Calculated properties

ordered Rb₀.₅K₂.₅P (space group P3m1)
functional: r²SCAN
formation energy per atom: -0.3 eV per atom

BeHgSnSe4 (space group I-4)
functional: HSE06
formation energy per atom: -0.5 eV per atom

In5AgSeS7 (space group R3m)
functional: r²SCAN
formation energy per atom: -0.7 eV per atom

TaWSSe3 (space group P-3m1)
functional: LDA
formation energy per atom: -0.8 eV per atom

TaNb₂C₂ (space group C2/c)
functional: PBEsol
formation energy per atom: -0.6 eV per atom

C₆H₈B₂O₄ (space group P-1)
functional: rVV10
formation energy per atom: -0.8 eV per atom

SnCd₄S₃Te₂ (space group R3m)
functional: optB88-vdW
remark: doubtful: it includes the strain energy of another functional's geometry
formation energy per atom: -0.5 eV per atom

HfGa₂CdO₆ (space group P-6m2)
functional: HSE06
remark: doubtful: it includes the strain energy of another functional's geometry
formation energy per atom: -1.7 eV per atom